formula, space group, system, method, remark, result, expt.
In3N2, R-3m, -, HSE06+D3(BJ), -, lowest zone-centre optic mode frequency (negative when imaginary) 82.53 1/cm, -
Ag2SiS3, Cmc21, -, r²SCAN, -, cell volume per atom 21.3 Å^3/atom, -
Sn2PtS6, P-3m1, on the lattice of Sn2PtSe6, rev-vdW-DF2, -, lowest zone-centre optic mode frequency (negative when imaginary) 11.61 1/cm, -
L12 CrPt3, Pm-3m, "+1.5% biaxial strain in the (001) plane, other dimensions held", r2SCAN+SOC, -, total magnetic moment per atom 0.76 μ_B/atom, "unstrained CrPt3 (Cu3Au type, Pm-3m): saturation moment per atom = 0.545 μB (0 K, ordered state)"
Pb3SiO8, R-3, -, HLE17, doubtful: the gap is so narrow that the bands may be crossed or inverted, computed energy gap 0.13 eV, -
Ga6BAs7, R3m, in the unit cell of Al6BAs7, PET-MAD-S 1.6 (machine-learned potential), -, lowest zone-centre optic mode frequency (negative when imaginary) 36.93 1/cm, -
Ca3SbIBr2, P4/mmm, -, SevenNet-0 (machine-learned potential), -, bulk modulus B0 33 GPa, -
Y3PtZn2, P-3m1, -, PBEsol, -, lowest zone-centre optic mode frequency (negative when imaginary) 51.98 1/cm; basal-plane ρe-ph at 300 K 41.88 μΩ·cm; phonon-limited electrical resistivity ρc at 300 K 58.78 μΩ·cm; electron-phonon mass enhancement parameter λ 0.472; electron mean free path (EMFP) at 300 K 4.089 nm, -
Zn4Hg2SeTe5, P3m1, -, Stillinger-Weber (force field), -, G_VRH 18.93 GPa; Young's modulus (Voigt–Reuss–Hill average) 50.44 GPa; elastic stiffness coefficient c11 76.76 GPa; elastic stiffness coefficient c12 38.18 GPa; elastic stiffness coefficient c13 35.45 GPa; elastic stiffness coefficient c33 79.97 GPa, -
zinc titanium nitride (ZnTiN2), I-42d, -, PET-OMat-S (machine-learned potential), -, lowest zone-centre optic mode frequency (negative when imaginary) 149.1 1/cm, -
Ca2AlGaTa2O10, C2, -, PBEsol, -, cell volume per atom 12.7 Å^3/atom, -
ordered Sn0.6Ge0.4, Imm2, at a pressure of 2 GPa, GFN1-xTB (tight binding), -, cell volume per atom 28.6 Å^3/atom, -